DFT results

At the MACE-MPA-0 (machine-learned potential) level, a neutral Ni vacancy (site 2 of 3) in CoNi3Al2 (P4mm) (24-atom cell, from the pure elements) shows a formation energy of 1.21 eV.
At the r²SCAN+D3(BJ) level, a neutral Pd vacancy in PdF5 (C2/c) (36-atom cell, Pd-rich) shows a formation energy of 6.71 eV.